4H-SiC, pair made of a Si-on-C antisite and a substitutional vanadium impurity at the Si site, 4H polytype, charge -1, spin 1, on the quasi-cubic site of C and the quasi-cubic site of Si, about C3v symmetry, nucleus: Si with 3 Si at 2.17 to 2.18 Å and 1 V at 2.28 Å, part of the defect, 2.28 Å from the atom with the most spin
functional: r2SCAN on HSE06 geometries
remark: the isotropic part lacks core polarization
isotropic ²⁹Si hyperfine coupling a: 31.2 MHz
axial ²⁹Si hyperfine coupling b (A∥ = a + 2b): -0.64 MHz